Computed values

Q: What does r2SCAN meta-GGA give for monoclinic BaPbBiTaO6 (Cm)?
A: The theoretical Eg^dir is 2.844 eV.

Q: What does HSE06 hybrid DFT give for Sr2Au4ZnAgAl4 (C2/m) (at 2 GPa)?
A: The theoretical VBM–CBM gap is 0.0 eV.

Q: What does r2SCAN meta-GGA give for NaCl-type HfC (ε = +1.5% along [110], all other strain components zero)?
A: The lowest zone-center optical phonon frequency (negative if imaginary) is 395.1 cm-1, the electron-phonon coupling strength λ is 0.204 and the electronic mean free path at T = 300 K is 21.88 nm.

Task: estimate the r2SCAN meta-GGA result for AuAg2In (I4/mmm).
Answer: ab-plane electron-phonon resistivity at 300 K 5.794 micro-ohm cm, phonon-limited resistivity along the c axis at 300 K 8.051 micro-ohm cm, electron-phonon coupling strength λ 0.372 and electronic mean free path at T = 300 K 16.16 nm

Q: What does GGA-PBEsol give for rhombohedral Hf3Al5B (R32)?
A: The compression modulus is 125 GPa.

Q: What does GGA-PBEsol give for monoclinic Ca2SrWO6 (C2/m)?
A: The E_form is -2.8 eV per atom.

Task: estimate the WC result for cubic Li3SeO4F (P-43m) (remark: doubtful).
Answer: orientationally averaged effective hole mass (harmonic average) 2.794 m_0

Q: What does GGA-PBEsol give for tetragonal Ba2AgCuTe2F2 (P-4m2) (pressure: 4 GPa)?
A: The lowest zone-center optical phonon frequency (negative if imaginary) is 14.49 cm-1.

Q: What does GGA-PBEsol give for La2Ni3Sn (P-6m2) (on the lattice of La2Ni3Ge)?
A: The c-axis resistivity–mean free path product is 27.30 10⁻¹⁶ Ω m².

Task: estimate the GGA-PBEsol result for Pb5S2Te3 (C2/m) (remark: doubtful: it relaxed to a cell whose proportions differ from the given one's by over 8%; without LO-TO splitting).
Answer: maximum zone-center phonon frequency (no LO-TO splitting) 204 cm-1

Q: What does r2SCAN meta-GGA give for Sc2Ru3Ga (Cmmm) (on the lattice of Sc2Ru3Sn)?
A: The average nearest-neighbour interatomic distance is 2.713 Å and the mean distance between the gallium site and the 8 closest atoms is 2.726 Å.

Task: estimate the HSE06 hybrid DFT result for AuInSn (P63mc) (remark: doubtful: it includes the strain energy of another functional's geometry).
Answer: total-energy difference E − E_F-43m 65.10 meV/atom